crystal, symmetry, theory, formation energy from the elements [eV per atom], experiment
Ba₃O₅, No. 107, r2SCAN meta-GGA, -2.23, -
AuGd₁₅Ca₈O₃₂, No. 12, r2SCAN meta-GGA, -3.34, -
RhCrO₃, No. 148, HSE06 hybrid DFT, -1.60, -
Co₃FeGe₄, No. 146, r2SCAN meta-GGA, 0.01, -
VTa₃Cs₄N₈, No. 81, r2SCAN meta-GGA, -1.08, -
cubic spinel zinc silicate, -, r2SCAN meta-GGA, -2.16, Zn2SiO4 (R-3): formation enthalpy -1636.7 kJ/mol (298 K)
Y₄ON₃, No. 221, r2SCAN meta-GGA, -2.30, -
Cr₄LiN₅, No. 166, r2SCAN meta-GGA, -0.73, -